Simulation summary

With r2SCAN+rVV10, we obtain for a neutral vacancy on the tellurium sublattice in NaYTe2 (#166) (in the tellurium-rich limit) an E_f of 4.36 eV. Calculations on a neutral vacancy on the palladium sublattice in PdAl2 (#229) (in the palladium-rich limit) with r2SCAN yield an E_f of 0.10 eV. With r2SCAN, we obtain for a neutral vacancy on the oxygen sublattice in BiHfTaO6 (#33) (in the oxygen-rich limit) an E_f of 5.17 eV. Calculations on a neutral vacancy on the oxygen sublattice in CoGeTeO6 (#102) (in the oxygen-rich limit) with r2SCAN yield an E_f of 2.43 eV. Calculations on a neutral vacancy on the cadmium sublattice in Cd2InAsTe2 (#31) (in the cadmium-rich limit) with r2SCAN+rVV10 yield an E_f of 2.33 eV. With r2SCAN, we obtain for a neutral vacancy on the niobium sublattice in Ti4NbOs (#12) (in the niobium-rich limit) an E_f of 2.97 eV. With r2SCAN, we obtain for a neutral vacancy on the oxygen sublattice in La2Ir2O7 (#227) (in the oxygen-rich limit) an E_f of 4.07 eV. With r2SCAN+rVV10, we obtain for a neutral vacancy on the selenium sublattice in Pt2AuSe6 (#12) (in the selenium-rich limit) an E_f of 0.48 eV. Calculations on a neutral vacancy on the scandium sublattice in LaSc3Se6 (#11) (in the scandium-rich limit) with r2SCAN yield an E_f of 6.40 eV. Calculations on a neutral Mg vacancy in Mg2Ni3Pt (P63/mmc) (Mg-rich) with r2SCAN yield an E_f of 2.40 eV. With r2SCAN, we obtain for a neutral O vacancy in GeAs2O7 (P21) (O-rich) an E_f of 2.00 eV. Calculations on a neutral Se vacancy in Li8Sr2Al2Sb2Se5 (R-3m) (Se-rich) with r2SCAN yield an E_f of 5.08 eV.